Crystal, Symmetry, System, Functional, Remark, Result, measured
calcium tellurite, "Pca2_1, #29", -, r2SCAN+rVV10, -, "electron affinity (EA) of a single layer 1.57 eV; geometric thickness of one layer (without vdW radii) 4.33 Å; single-layer strain on separation from the parent crystal 0.6 %; basal spacing of the crystal 6.45 Å; d_min (interlayer, atom to atom) 2.79 Å", -
h-boron nitride, "P6_3/mmc, #194", nitrogen-on-boron antisite defect next to interstitial hydrogen, HSE06, the host may rearrange around N_B(-1), pairing energy (positive means attraction) for (N(B)–H(i))²⁻ from N(B)⁻ + H(i)⁻ 1.78 eV, -
sodium hexafluoroscandate, "P2_1/c, #14", "fluorine monovacancy, Wyckoff 4e, fractional coordinates (0.15, 0.18, 0.45), defect formation energy minimized over allowed chemical potentials", r2SCAN with HSE06 band edges, -, formation energy with the Fermi level at midgap -1.64 eV, -
NH4V(NH3)O(PO4), "P2_1, #4", "(001) surface plane, outermost layer H, subsurface H, N and H, from the bulk band edges", r2SCAN+U+rVV10, -, EA 1.3 eV, -
ScMgAu2Si2, P-6m2, "(10-11) surface, ending in half a plane of Au over Si and, on the other side, ending in half a plane of Au over Sc", r2SCAN, -, mean surface excess energy per unit area 1.31 J m⁻²; tensile surface stress averaged over both faces and all in-plane directions 0.2 N/m, -
intermetallic ZrNi2Zn20, "Fd-3m, #227", dilute-limit Nb incorporation, r2SCAN, it replaces Zr, solution energy referenced to the solute chemical potential at saturation -0.44 eV; change in volume on solute incorporation -6.0 Å³ per solute atom, -
type-I clathrate silicon(110) surface, -, "outermost layer 2 Si, subsurface 2 Si, Si and Si, from the bulk band edges", HSE06, -, EA 3.5 eV, Si (Fd-3m): electron affinity = 4.05 eV (bulk)
potassium gold tin sulfide K2Au2SnS4, "P-1, #2", "potassium monovacancy, 2i site at (0.03, 0.26, 0.08)", r2SCAN+rVV10 with HSE06 band edges, further charges may be stable, zero-phonon line for electron capture in charge state 0 2.09 eV; structural relaxation energy after a defect of charge 0 captures an electron 0.92 eV; mean phonon energy ħω for electron capture at q = 0 18 meV; Huang–Rhys factor (lower bound) for electron capture in the 0 charge state 50.2; classical energy barrier to non-radiative electron capture by the defect in charge state 0 0.37 eV; emission peak energy for radiative electron capture in charge state 0 1.17 eV, -
scandium aluminum nitride ScAlN2, "Pmc2_1, #26", "neutral nitrogen monovacancy, 2a site (0, 0.18, 0.56), N-rich conditions", r2SCAN, -, unrelaxed formation energy E_f 4.91 eV; ΔM_tot 1 μB, -
rubidium copper oxide RbCuO, "I4/mmm, #139", "(001) surface plane, outermost layer RbCuO, subsurface RbCuO, from the bulk band edges", HSE06, -, EA 1.4 eV, -
CsGaTe2, C2/c, "(110) surface, ending in GaTe2 over CsTe, from the bulk band edges", r2SCAN+rVV10, -, IP 4.7 eV, -
LaY2Ni9, R-3m, "(10-11) surface, ending in La over Ni", r2SCAN, -, work function 2.8 eV, -
ammonium tetrafluoroaluminate(100) surface, "P4_2/mbc, #135", "outermost layer F, subsurface H, from the bulk band edges", HSE06, -, IP 10.5 eV, -
K2Cd(SeO3)2, "R-3m, #166", oxygen monovacancy, r2SCAN with HSE06 band edges, further charges may be stable, unpaired-spin count for q = +2 0.00; unpaired-spin count for q = +1 1; unpaired-spin count for q = 0 0.00, -
BeSnAsP(001) surface, "I2_12_12_1, #24", "outermost layer half a layer of As, subsurface BeSn, from the bulk band edges", HSE06, -, EA 4.1 eV, -
antiperovskite Ni3CdN(110) surface, -, "outermost layer half a layer of Ni, subsurface NiCdN", r2SCAN, -, work function 4.6 eV, -